First-principles data

crystal	space group	case	functional	remark	result
MoTi4(010) surface	P21/m	slab thickness = 8.7 Å	r2SCAN	-	density of states within about 0.2 eV of the Fermi energy 1.316 states/eV per atom
Al7P4As2Sb	R3m	neutral arsenic-on-aluminum antisite defect (site 7 of 7), 56-atom cell, chemical potentials of the pure elements	HSE06	doubtful: it includes the strain energy of another functional's geometry	E_form 2.85 eV
HgCdMg2Se4	P3m1	-	PBEsol	-	E_form -0.80 eV per atom
HgCaSrP2	Cmc21	sodium incorporated on the strontium sublattice, 1 out of 6	PBEsol	-	substitution energy 2.23 eV
InNb6S8	P3	neutral sulfur vacancy (site 2 of 4), 30 atoms per supercell	r2SCAN	-	density of states within about 0.4 eV of the Fermi energy 0.337 states/eV per atom
Fe3N2(100) surface	Pnma	slab thickness = 5.7 Å	HSE06	doubtful	E_vac − EF 3.63 eV
TlSrO2Br(010) surface	P21/m	slab thickness = 8.7 Å	PET-OMat-S (machine-learned potential)	-	surface energy 0.32 J/m^2
Hg6CdTe7	Cm	neutral mercury vacancy (site 6 of 6), 42-atom cell, chemical potentials of the pure elements	r²SCAN+SOC	doubtful: it includes the strain energy of another functional's geometry	E_form 1.47 eV
GaZn8Au6(10-11) surface	R-3	slab thickness = 11.9 Å	GAM	doubtful: it includes the strain energy of another functional's geometry	surface energy 0.67 J/m^2
Zn8Cd2Se7STe2	C2	-	Stillinger-Weber (force field)	-	average volume per atom 24.5 Å³ per atom
Sr5Pt2Sn	I4/mcm	-	PBEsol	-	c33 47.23 GPa; c44 20.63 GPa; Voigt-Reuss-Hill Poisson ratio ν_VRH 0.288
Al3InAs3Sb(010) surface	Cm	slab thickness = 4.2 Å	HISS	-	ionization energy 6.10 eV
AlScYMg	F-43m	-	PBEsol	-	density of states within about 0.4 eV of the Fermi energy 0.657 states/eV per atom
Mo3TaSe6Te2	P-6m2	tungsten incorporated on the molybdenum sublattice (site 1 of 2), 1 out of 12	r²SCAN+D3(BJ)	doubtful: the cells may differ in a second way, such as a distortion that only some of them made, so their differences needn't come from the stated change	density of states within about 0.4 eV of the Fermi energy 0.207 states/eV per atom
GaAlS3	-	neutral S vacancy (next to 3 Al and 1 Ga) in a sheet, 20-atom cell	BLYP	doubtful	ionization energy 5.91 eV
Ca4Sr8Ba	-	slab cut parallel to the (100) plane, approximately 7 Å thick, indexed in the ordered unit cell, with Li on the outermost Ca sites	PBEsol	doubtful	density of states within about 0.2 eV of the Fermi energy 1.090 states/eV per atom